Simulation summary

When a supported Pd_6 cluster on bare TiN(111), Ti-terminated (most stable configuration found, no reaction with the surface) is calculated with RPBE (remark: the same calculation in r2SCAN+rVV10 missed its lab check; a larger cell may hold a lower, longer shape; the slab's magnetism may be an artefact), the binding energy per atom against free atoms (positive if bound) is 4.14 eV, the energy to split into adsorbed clusters of 4 and 2 atoms is 0.37 eV and the energy to split into adsorbed clusters of 3 and 3 atoms is 0.43 eV. When Ag_6 supported on non-terminated Si(100) with a p(2×2) buckled-dimer structure (most stable configuration found, no reaction with the surface) is calculated with HSE06+D3(BJ)//r2SCAN+rVV10 (remark: the same calculation in r2SCAN+rVV10 missed its lab check; the program warned about an electronic state), the binding energy per atom against free atoms (positive if bound) is 2.79 eV and the energy to split into adsorbed clusters of 4 and 2 atoms is 0.76 eV. We ran HSE06+D3(BJ)//r2SCAN+rVV10 on Mo_4/ML-MoTe2 (ML = monolayer) (most stable configuration found, no reaction with the surface) (remark: the same calculation in r2SCAN+rVV10 missed its lab check; the program warned about an electronic state) and found that its binding energy per atom against free atoms (positive if bound) is 2.82 eV. We ran DFT (PBEsol) on the Sn_5 cluster on α-Al2O3(0001) hydroxylated with 15.3 bridging OH per nm² (most stable configuration found, no reaction with the surface) (remark: the same calculation in r2SCAN+rVV10 missed its lab check; the program warned about an electronic state) and found that its binding energy per atom against free atoms (positive if bound) is 2.86 eV. When a 5-atom Ni cluster on α-cristobalite SiO2(101) at 4.9 F nm⁻² (most stable configuration found, no reaction with the surface) is calculated with rev-vdW-DF2 (remark: the same calculation in r2SCAN+rVV10 missed its lab check; the program warned about an electronic state), the binding energy per atom against free atoms (positive if bound) is 2.60 eV. We ran HSE06+D3(BJ)//r2SCAN+rVV10 on Mn_2 supported on non-terminated Ge(100) with a p(2×2) buckled-dimer structure (lowest-energy isomer located, incl. any surface reaction) (remark: the same calculation in r2SCAN+rVV10 missed its lab check; it reacts with the surface, and a lower structure may well be missing; its magnetic state differs between methods) and found that its binding energy per atom against free atoms (positive if bound) is 2.34 eV. When platinum cluster containing 4 atoms, supported on copper(100) (most stable configuration found, no reaction with the surface) is calculated with DFT (PBEsol) (remark: the same calculation in r2SCAN+rVV10 missed its lab check; a larger cell may hold a lower, longer shape; the program warned about an electronic state), the binding energy per atom against free atoms (positive if bound) is 5.91 eV. We ran HSE06+D3(BJ)//r2SCAN+rVV10 on a 4-atom Ta cluster on monolayer WSe2 (lowest form found, unreacted with the surface) (remark: the same calculation in r2SCAN+rVV10 missed its lab check) and found that its binding energy per atom against free atoms (positive if bound) is 4.67 eV. When a supported Ni_4 cluster on 1L HfS2 (1T polytype) (most stable configuration found, no reaction with the surface) is calculated with rev-vdW-DF2 (remark: the same calculation in r2SCAN+rVV10 missed its lab check; the program warned about an electronic state), the binding energy per atom against free atoms (positive if bound) is 4.08 eV. We ran DFT (PBEsol) on the GaN(10-10)-supported Pt_4 cluster (bare support) (most stable configuration found, no reaction with the surface) (remark: the same calculation in r2SCAN+rVV10 missed its lab check; the program warned about an electronic state) and found that its binding energy per atom against free atoms (positive if bound) is 5.05 eV. We ran rev-vdW-DF2 on 5-atom Sb cluster on a free-standing MoS2 monolayer with 1/16 of the top-layer S atoms removed (most stable configuration found, no reaction with the surface) (remark: the same calculation in r2SCAN+rVV10 missed its lab check) and found that its binding energy per atom against free atoms (positive if bound) is 2.77 eV. When a 2-atom Rh cluster on the β-Si3N4(10-10) surface with NH2 and NH groups at 4.5 and 4.5 per nm², respectively (most stable configuration found, no reaction with the surface) is calculated with HSE06+D3(BJ)//r2SCAN+rVV10 (remark: the same calculation in r2SCAN+rVV10 missed its lab check; may include a change of the surface itself; an atom lies within the surface), the binding energy per atom against free atoms (positive if bound) is 2.13 eV. We ran DFT (PBEsol) on a supported Pt_2 cluster on bare WC(0001), W-terminated (most stable configuration found, no reaction with the surface) (remark: the same calculation in r2SCAN+rVV10 missed its lab check; the program warned about an electronic state) and found that its binding energy per atom against free atoms (positive if bound) is 7.00 eV. We ran DFT (PBEsol) on Sn_6/W2N(001), tetragonal β-Mo2N prototype, unterminated (most stable configuration found, no reaction with the surface) (remark: the same calculation in r2SCAN+rVV10 missed its lab check; the program warned about an electronic state; the surface is metastable, as it has a lower form) and found that its binding energy per atom against free atoms (positive if bound) is 4.59 eV. We ran DFT (PBEsol) on the MgO(100)-supported Sn_6 cluster (bare support) (most stable configuration found, no reaction with the surface) (remark: the same calculation in r2SCAN+rVV10 missed its lab check; the program warned about an electronic state) and found that its binding energy per atom against free atoms (positive if bound) is 3.04 eV. We ran rev-vdW-DF2 on Ni_5/ML-WS2 (ML = monolayer) (most stable configuration found, no reaction with the surface) (remark: the same calculation in r2SCAN+rVV10 missed its lab check; the program warned about an electronic state) and found that its binding energy per atom against free atoms (positive if bound) is 3.31 eV. We ran r2SCAN+rVV10 on indium cluster containing 5 atoms, supported on ruthenium(0001) (most stable configuration found, no reaction with the surface) (remark: this method missed its lab check; a larger cell may hold a lower, longer shape) and found that its binding energy per atom against free atoms (positive if bound) is 3.65 eV and its energy to split into adsorbed clusters of 3 and 2 atoms is 0.29 eV. We ran rev-vdW-DF2 on the AlN(10-10)-supported Ni_4 cluster (bare support) (most stable configuration found, no reaction with the surface) (remark: the same calculation in r2SCAN+rVV10 missed its lab check; the program warned about an electronic state) and found that its binding energy per atom against free atoms (positive if bound) is 3.71 eV. When a 2-atom Ru cluster on bare monoclinic ZrO2(-111) (lowest form found, unreacted with the surface) is calculated with HSE06+D3(BJ)//r2SCAN+rVV10 (remark: the same calculation in r2SCAN+rVV10 missed its lab check), the binding energy per atom against free atoms (positive if bound) is 3.00 eV. We ran rev-vdW-DF2 on graphene with an adsorbed Sn_6 cluster (most stable configuration found, no reaction with the surface) (remark: the same calculation in r2SCAN+rVV10 missed its lab check; the program warned about an electronic state) and found that its binding energy per atom against free atoms (positive if bound) is 2.75 eV. When the m-HfO2(-111)-supported Fe_6 cluster (bare support) (most stable configuration found, no reaction with the surface) is calculated with HSE06+D3(BJ)//r2SCAN+rVV10 (remark: the same calculation in r2SCAN+rVV10 missed its lab check; the program warned about an electronic state), the binding energy per atom against free atoms (positive if bound) is 2.40 eV and the energy to split into adsorbed clusters of 4 and 2 atoms is 1.72 eV. When the GaAs(110)-supported Pt_2 cluster (bare support) (lowest-energy isomer located, incl. any surface reaction) is calculated with rev-vdW-DF2 (remark: the same calculation in r2SCAN+rVV10 missed its lab check; an atom lies within the surface; it reacts with the surface, and a lower structure may well be missing; the program warned about an electronic state), the binding energy per atom against free atoms (positive if bound) is 5.14 eV. When a 6-atom Pt cluster on bare Ta-terminated θ-TaN(0001) (most stable configuration found, no reaction with the surface) is calculated with DFT (PBEsol) (remark: the same calculation in r2SCAN+rVV10 missed its lab check; a larger cell may hold a lower, longer shape; the program warned about an electronic state), the binding energy per atom against free atoms (positive if bound) is 7.67 eV. When an adsorbed Pt3 cluster on otherwise adsorbate-free wurtzite ZnO(10-10) (most stable configuration found, no reaction with the surface) is calculated with DFT (PBEsol) (remark: the same calculation in r2SCAN+rVV10 missed its lab check; rests on an intact structure that is metastable against reacting with the surface; the program warned about an electronic state; the flat form isn't level), the binding energy per atom against free atoms (positive if bound) is 4.37 eV. When W_6/ML-MoSe2 (ML = monolayer) (most stable configuration found, no reaction with the surface) is calculated with HSE06+D3(BJ)//r2SCAN+rVV10 (remark: the same calculation in r2SCAN+rVV10 missed its lab check), the binding energy per atom against free atoms (positive if bound) is 4.89 eV. We ran DFT (PBEsol) on tin cluster containing 3 atoms, supported on molybdenum(110) (most stable configuration found, no reaction with the surface) (remark: the same calculation in r2SCAN+rVV10 missed its lab check; the program warned about an electronic state) and found that its binding energy per atom against free atoms (positive if bound) is 4.85 eV. We ran DFT (PBEsol) on platinum cluster containing 2 atoms, supported on tantalum(110) (most stable configuration found, no reaction with the surface) (remark: the same calculation in r2SCAN+rVV10 missed its lab check; the program warned about an electronic state) and found that its binding energy per atom against free atoms (positive if bound) is 7.62 eV. When Cu_4 on clean rutile TiO2(110) (most stable configuration found, no reaction with the surface) is calculated with HSE06+D3(BJ)//r2SCAN+rVV10 (remark: the same calculation in r2SCAN+rVV10 missed its lab check; depends on the slab's thickness), the binding energy per atom against free atoms (positive if bound) is 2.24 eV and the energy to split into adsorbed clusters of 2 and 2 atoms is 0.35 eV. We ran DFT (PBEsol) on tin cluster containing 5 atoms, supported on tungsten(110) (most stable configuration found, no reaction with the surface) (remark: the same calculation in r2SCAN+rVV10 missed its lab check; the program warned about an electronic state) and found that its binding energy per atom against free atoms (positive if bound) is 4.88 eV. We ran DFT (PBEsol) on a 5-atom Nb cluster on monolayer h-BN (lowest form found, unreacted with the surface) (remark: the same calculation in r2SCAN+rVV10 missed its lab check; the program warned about an electronic state) and found that its binding energy per atom against free atoms (positive if bound) is 4.84 eV. When platinum cluster containing 5 atoms, supported on iridium(111) (most stable configuration found, no reaction with the surface) is calculated with DFT (PBEsol) (remark: the same calculation in r2SCAN+rVV10 missed its lab check; a larger cell may hold a lower, longer shape; the program warned about an electronic state), the binding energy per atom against free atoms (positive if bound) is 5.90 eV.